First-principles data

gas-phase ligand-exchange reaction GeH4 + SiH2I2 → GeH3I + SiH3I
functional: transition-state theory with Eckart tunneling on CCSD(T)//ωB97X-D3(BJ)
remark: not checked against measurements; its basis overbinds saddles with such heavy atoms, so the barrier is probably too low
log₁₀ of the second-order rate constant (cm³ molecule⁻¹ s⁻¹) in the infinite-pressure limit at 100 °C: -38.9
log₁₀ of the second-order rate constant (cm³ molecule⁻¹ s⁻¹) in the infinite-pressure limit at 200 °C: -33.3
log₁₀ of the second-order rate constant (cm³ molecule⁻¹ s⁻¹) in the infinite-pressure limit at 300 °C: -29.7
log₁₀ of the second-order rate constant (cm³ molecule⁻¹ s⁻¹) in the infinite-pressure limit at 400 °C: -27.1

gas-phase proton-transfer reaction PtF6 + CH3CH2OH → Pt(CH3CH2O)F5 + HF
functional: transition-state theory with Eckart tunneling on PW6B95-D3(BJ)//ωB97X-D3(BJ)
remark: the same calculation in ωB97M-V missed its lab check on rates; in ωB97M-V at 300 °C it's limited by collisions, so only an upper bound; overstated, as the saddle lies below the reactants; strong spin-orbit coupling is left out
log₁₀ of the second-order rate constant (cm³ molecule⁻¹ s⁻¹) in the infinite-pressure limit at 100 °C: -9.5
log₁₀ of the second-order rate constant (cm³ molecule⁻¹ s⁻¹) in the infinite-pressure limit at 200 °C: -9.4
log₁₀ of the second-order rate constant (cm³ molecule⁻¹ s⁻¹) in the infinite-pressure limit at 300 °C: -9.4
log₁₀ of the second-order rate constant (cm³ molecule⁻¹ s⁻¹) in the infinite-pressure limit at 400 °C: -9.5

gas-phase ligand-exchange reaction NbF5 + In(CH3)3 → Nb(CH3)F4 + In(CH3)2F
functional: transition-state theory with Eckart tunneling on PBE0-D3(BJ)//ωB97X-D3(BJ)
remark: not checked against measurements; in ωB97M-V at 300 °C it's limited by the products' separation, so only an upper bound; overstated, as the saddle lies below the reactants
log₁₀ of the second-order rate constant (cm³ molecule⁻¹ s⁻¹) in the infinite-pressure limit at 100 °C: -14.6
log₁₀ of the second-order rate constant (cm³ molecule⁻¹ s⁻¹) in the infinite-pressure limit at 200 °C: -13.4
log₁₀ of the second-order rate constant (cm³ molecule⁻¹ s⁻¹) in the infinite-pressure limit at 300 °C: -12.8
log₁₀ of the second-order rate constant (cm³ molecule⁻¹ s⁻¹) in the infinite-pressure limit at 400 °C: -12.9

gas-phase ligand-exchange reaction RuF5 + GeH4 → RuHF4 + GeH3F
functional: transition-state theory with Eckart tunneling on PW6B95-D3(BJ)//ωB97X-D3(BJ)
remark: not checked against measurements; overstated, as the saddle lies below the reactants
log₁₀ of the second-order rate constant (cm³ molecule⁻¹ s⁻¹) in the infinite-pressure limit at 100 °C: -9.5
log₁₀ of the second-order rate constant (cm³ molecule⁻¹ s⁻¹) in the infinite-pressure limit at 200 °C: -9.6
log₁₀ of the second-order rate constant (cm³ molecule⁻¹ s⁻¹) in the infinite-pressure limit at 300 °C: -9.8
log₁₀ of the second-order rate constant (cm³ molecule⁻¹ s⁻¹) in the infinite-pressure limit at 400 °C: -10.1

vapor-phase abstraction reaction of Al(C2H5)3 with fluorine atoms producing Al(CH3CH)(C2H5)2 and HF
functional: transition-state theory with Eckart tunneling on PBE0-D3(BJ)//ωB97X-D3(BJ)
remark: in ωB97M-V at 300 °C it's limited by collisions, so only an upper bound; overstated, as the saddle lies below the reactants; the pair may be trapped as a complex
log₁₀ of the second-order rate constant (cm³ molecule⁻¹ s⁻¹) in the infinite-pressure limit at 100 °C: -9.3
log₁₀ of the second-order rate constant (cm³ molecule⁻¹ s⁻¹) in the infinite-pressure limit at 200 °C: -9.2
log₁₀ of the second-order rate constant (cm³ molecule⁻¹ s⁻¹) in the infinite-pressure limit at 300 °C: -9.2
log₁₀ of the second-order rate constant (cm³ molecule⁻¹ s⁻¹) in the infinite-pressure limit at 400 °C: -9.1

gas-phase protolysis Nb((CH3)3CN)(N(CH3)2)3 + CH3OH → Nb((CH3)3CN)(N(CH3)2)2(CH3O) + HN(CH3)2
functional: transition-state theory with Eckart tunneling on PW6B95-D3(BJ)//ωB97X-D3(BJ)
remark: the same calculation in ωB97M-V missed its lab check on rates; overstated, as the saddle lies below the reactants
log₁₀ of the second-order rate constant (cm³ molecule⁻¹ s⁻¹) in the infinite-pressure limit at 100 °C: -13.0
log₁₀ of the second-order rate constant (cm³ molecule⁻¹ s⁻¹) in the infinite-pressure limit at 200 °C: -13.4
log₁₀ of the second-order rate constant (cm³ molecule⁻¹ s⁻¹) in the infinite-pressure limit at 300 °C: -13.6
log₁₀ of the second-order rate constant (cm³ molecule⁻¹ s⁻¹) in the infinite-pressure limit at 400 °C: -13.7

gas-phase proton-transfer reaction SiBr3OH + H2O → SiBr2(OH)2 + HBr
functional: transition-state theory with Eckart tunneling on PW6B95-D3(BJ)//ωB97X-D3(BJ)
remark: the same calculation in ωB97M-V missed its lab check on rates; part of the path wasn't followed, so the barrier may be higher
log₁₀ of the second-order rate constant (cm³ molecule⁻¹ s⁻¹) in the infinite-pressure limit at 100 °C: -22.6
log₁₀ of the second-order rate constant (cm³ molecule⁻¹ s⁻¹) in the infinite-pressure limit at 200 °C: -20.8
log₁₀ of the second-order rate constant (cm³ molecule⁻¹ s⁻¹) in the infinite-pressure limit at 300 °C: -19.7
log₁₀ of the second-order rate constant (cm³ molecule⁻¹ s⁻¹) in the infinite-pressure limit at 400 °C: -18.8

gas-phase ligand-exchange reaction Rh(CH2CHCH2)(CO)2 + SiCl(CH3)3 → RhCl(CO)2 + Si(CH2CHCH2)(CH3)3
functional: transition-state theory with Eckart tunneling on ωB97M-V//ωB97X-D3(BJ)
remark: not checked against measurements
log₁₀ of the second-order rate constant (cm³ molecule⁻¹ s⁻¹) in the infinite-pressure limit at 100 °C: -32.5
log₁₀ of the second-order rate constant (cm³ molecule⁻¹ s⁻¹) in the infinite-pressure limit at 200 °C: -29.0
log₁₀ of the second-order rate constant (cm³ molecule⁻¹ s⁻¹) in the infinite-pressure limit at 300 °C: -26.8
log₁₀ of the second-order rate constant (cm³ molecule⁻¹ s⁻¹) in the infinite-pressure limit at 400 °C: -25.2

gas-phase proton-transfer reaction Sn(CH3)4 + HBr → Sn(CH3)3Br + CH4
functional: transition-state theory with Eckart tunneling on ωB97M-V//ωB97X-D3(BJ)
remark: this method missed its lab check on rates
log₁₀ of the second-order rate constant (cm³ molecule⁻¹ s⁻¹) in the infinite-pressure limit at 100 °C: -23.7
log₁₀ of the second-order rate constant (cm³ molecule⁻¹ s⁻¹) in the infinite-pressure limit at 200 °C: -21.4
log₁₀ of the second-order rate constant (cm³ molecule⁻¹ s⁻¹) in the infinite-pressure limit at 300 °C: -19.9
log₁₀ of the second-order rate constant (cm³ molecule⁻¹ s⁻¹) in the infinite-pressure limit at 400 °C: -18.8

reaction NbI5(g) + SiHCl3(g) → Nb(SiCl3)I4(g) + HI(g)
functional: transition-state theory with Eckart tunneling on PW6B95-D3(BJ)//ωB97X-D3(BJ)
remark: not checked against measurements
log₁₀ of the second-order rate constant (cm³ molecule⁻¹ s⁻¹) in the infinite-pressure limit at 100 °C: -28.3
log₁₀ of the second-order rate constant (cm³ molecule⁻¹ s⁻¹) in the infinite-pressure limit at 200 °C: -25.7
log₁₀ of the second-order rate constant (cm³ molecule⁻¹ s⁻¹) in the infinite-pressure limit at 300 °C: -24.1
log₁₀ of the second-order rate constant (cm³ molecule⁻¹ s⁻¹) in the infinite-pressure limit at 400 °C: -22.9

the gas-phase ligand exchange CrO2Cl2 + SiH2I2 → CrO2ClI + SiH2ClI
functional: transition-state theory with Eckart tunneling on ωB97M-V//ωB97X-D3(BJ)
remark: not checked against measurements
log₁₀ of the second-order rate constant (cm³ molecule⁻¹ s⁻¹) in the infinite-pressure limit at 100 °C: -30.0
log₁₀ of the second-order rate constant (cm³ molecule⁻¹ s⁻¹) in the infinite-pressure limit at 200 °C: -26.9
log₁₀ of the second-order rate constant (cm³ molecule⁻¹ s⁻¹) in the infinite-pressure limit at 300 °C: -24.9
log₁₀ of the second-order rate constant (cm³ molecule⁻¹ s⁻¹) in the infinite-pressure limit at 400 °C: -23.4

gas-phase protolysis TiCpCl3 + CH3OH → Ti(CH3O)Cl3 + CpH
functional: transition-state theory with Eckart tunneling on PBE0-D3(BJ)//ωB97X-D3(BJ)
remark: the same calculation in ωB97M-V missed its lab check on rates; part of the path wasn't followed, so the barrier may be higher
log₁₀ of the second-order rate constant (cm³ molecule⁻¹ s⁻¹) in the infinite-pressure limit at 100 °C: -28.0
log₁₀ of the second-order rate constant (cm³ molecule⁻¹ s⁻¹) in the infinite-pressure limit at 200 °C: -25.4
log₁₀ of the second-order rate constant (cm³ molecule⁻¹ s⁻¹) in the infinite-pressure limit at 300 °C: -23.6
log₁₀ of the second-order rate constant (cm³ molecule⁻¹ s⁻¹) in the infinite-pressure limit at 400 °C: -22.3

gas-phase abstraction Rh(EtCp)(chd) + Br → Rh(cyclo[CH2CHCHCHCHCH])(EtCp) + HBr, chd: 1,3-cyclohexadiene
functional: transition-state theory with Eckart tunneling on PBE0-D3(BJ)//ωB97X-D3(BJ)
remark: not checked against measurements; overstated, as the saddle lies below the reactants
log₁₀ of the second-order rate constant (cm³ molecule⁻¹ s⁻¹) in the infinite-pressure limit at 100 °C: -9.6
log₁₀ of the second-order rate constant (cm³ molecule⁻¹ s⁻¹) in the infinite-pressure limit at 200 °C: -9.5
log₁₀ of the second-order rate constant (cm³ molecule⁻¹ s⁻¹) in the infinite-pressure limit at 300 °C: -9.5
log₁₀ of the second-order rate constant (cm³ molecule⁻¹ s⁻¹) in the infinite-pressure limit at 400 °C: -9.6

gas-phase abstraction Ru(cod)(CO)3 + O → Ru(cyclo[CH2CH2CHCHCH2CHCHCH])(CO)3 + OH, cod: 1,5-cyclooctadiene
functional: transition-state theory with Eckart tunneling on ωB97M-V//ωB97X-D3(BJ)
remark: not checked against measurements; in ωB97M-V at 300 °C it's limited by collisions, so only an upper bound; overstated, as the saddle lies below the reactants; the pair may be trapped as a complex
log₁₀ of the second-order rate constant (cm³ molecule⁻¹ s⁻¹) in the infinite-pressure limit at 100 °C: -9.2
log₁₀ of the second-order rate constant (cm³ molecule⁻¹ s⁻¹) in the infinite-pressure limit at 200 °C: -9.2
log₁₀ of the second-order rate constant (cm³ molecule⁻¹ s⁻¹) in the infinite-pressure limit at 300 °C: -9.2
log₁₀ of the second-order rate constant (cm³ molecule⁻¹ s⁻¹) in the infinite-pressure limit at 400 °C: -9.1

CoH(PF3)3 + SiH2Cl2 → CoH(SiH2Cl)Cl(PF3)3 (gas phase, oxidative addition)
functional: transition-state theory with Eckart tunneling on PBE0-D3(BJ)//ωB97X-D3(BJ)
remark: the same calculation in ωB97M-V missed its lab check on rates; overstated, as the saddle lies below the reactants; may be far slower at low pressure
log₁₀ of the second-order rate constant (cm³ molecule⁻¹ s⁻¹) in the infinite-pressure limit at 100 °C: -14.6
log₁₀ of the second-order rate constant (cm³ molecule⁻¹ s⁻¹) in the infinite-pressure limit at 200 °C: -15.0
log₁₀ of the second-order rate constant (cm³ molecule⁻¹ s⁻¹) in the infinite-pressure limit at 300 °C: -15.2
log₁₀ of the second-order rate constant (cm³ molecule⁻¹ s⁻¹) in the infinite-pressure limit at 400 °C: -15.3

the gas-phase ligand exchange Hf(N(CH3)2)4 + SiH(CH3)3 → HfH(N(CH3)2)3 + Si(CH3)3(N(CH3)2)
functional: transition-state theory with Eckart tunneling on ωB97M-V//ωB97X-D3(BJ)
remark: not checked against measurements
log₁₀ of the second-order rate constant (cm³ molecule⁻¹ s⁻¹) in the infinite-pressure limit at 100 °C: -23.5
log₁₀ of the second-order rate constant (cm³ molecule⁻¹ s⁻¹) in the infinite-pressure limit at 200 °C: -22.1
log₁₀ of the second-order rate constant (cm³ molecule⁻¹ s⁻¹) in the infinite-pressure limit at 300 °C: -21.1
log₁₀ of the second-order rate constant (cm³ molecule⁻¹ s⁻¹) in the infinite-pressure limit at 400 °C: -20.4